PBE+D3 predicts that a (11-20)-oriented surface of rhombohedral ordered Ge0.5Si2.5C (space group R3m) (t_film = 8.2 Å) has a work function of 4.57 eV.